Computed values

PBE gives CuAu-ordered GaSb0.5As0.5 in #115 a ρ of 5.203 g cm⁻³, an average distance from each atom to its closest neighbor of 2.564 Å, a mean nearest-neighbour (NN) distance of antimony for a coordination number of 4 of 2.652 Å and a mean nearest-neighbour (NN) distance of arsenic for a coordination number of 4 of 2.535 Å.

PBE+D3 gives the (110) surface of SiCO4 in C2221 (4.5 Å film) a valence band maximum below the vacuum level of 8.6 eV.

r2SCAN predicts that the (010) surface plane of cotunnite (lead dichloride) in #62 (9.0 Å film) has an average distance from each atom to its closest neighbor of 2.767 Å, a distance between the top and bottom atomic planes of the slab of 7.890 Å and a closest atom–atom distance of 2.711 Å.

AM05 gives Au5 Sr1 in #191 an electronic DOS in a window of about ±0.4 eV centered on the Fermi energy of 0.364 states/eV per atom.

SevenNet-0 (machine-learned potential) predicts that the Co1 Ru1 Si2(100) surface in #4 (13.8 Å film) has a surface energy σ of 1.9 J m⁻².

PET-OMat-S (machine-learned potential) predicts that the hexagonal molybdenum monophosphide(11-20) surface (4.8 Å film) has a surface energy σ of 2.2 J m⁻².

LDA predicts that the zirconium(001) surface in #225 (4.5 Å film) (remark: doubtful: it includes the strain energy of another functional's geometry) has a surface energy σ of 1.5 J m⁻². Experiment gives Zr (α (hcp), P63/mmc) a mean surface energy of 1.9 J/m².

LDA gives neutral S_i in ordered MoS1.5Se0.5 in #156 (24-atom cell, from the pure elements) (remark: doubtful: it includes the strain energy of another functional's geometry) an energy of formation of 2.2 eV.

RPBE gives In2 N1 P1 in #115 a cell volume per atom of 21 Å3/atom.

PBE predicts that the titanium orthosilicate(100) surface in #65 (15.7 Å film) has a conduction band minimum below the vacuum level of 6.5 eV.

PBEsol gives Pb_Zr in ordered Zr0.25Ti0.75N in #221 (1 in 4) an energy of substitution of 8.8 eV.

PBE predicts that the α-tungsten monoboride(110) surface (5.6 Å film) has an average distance from each atom to its closest neighbor of 2.073 Å, a distance between the top and bottom atomic planes of the slab of 4.490 Å and a closest atom–atom distance of 1.821 Å.

PBE+D3(BJ) gives a sheet of SnHgSeTe in R3m (4 layers) (remark: doubtful) a work function Φ of 4.5 eV.

PBE0 predicts that Pb_Ga in Cu2 Ga1 In1 O4 in #164 (1 in 4) (remark: doubtful) has a net spin magnetization integrated over the cell of 0.500 Bohr magnetons and a largest local magnetic moment (spin contribution) of 0.127 Bohr magnetons.

r2SCAN+D3(BJ) gives the aluminium antimonide(110) surface in #216 (6.6 Å film) a surface energy σ of 0.8 J m⁻².

MACE-MPA-0 (machine-learned potential) gives the Bi1 O8 Si2 Ta1(100) surface in #119 (6.9 Å film) a surface energy σ of 0.5 J m⁻².